Task: estimate the MACE-MPA-0 (machine-learned potential) result for MoW$_2$N$_3$ in I4/mmm.
Answer: lowest optical phonon at the zone centre (negative if imaginary) -27.06 cm⁻¹

Q: What does GFN1-xTB (tight binding) give for TaW$_2$MoSe$_8$ in Pmm2 ((010) in-plane biaxial strain of -2%)?
A: The volume is 18.1 Å³/atom.

Q: What does PBE+D3(BJ) give for InGa2Al2Sb5 in Imm2?
A: The volume is 30.4 Å³/atom.

Task: estimate the PET-OMat-S (machine-learned potential) result for Cd$_2$GaTaAs$_4$ in Pmm2.
Answer: formation energy -0.04 eV/atom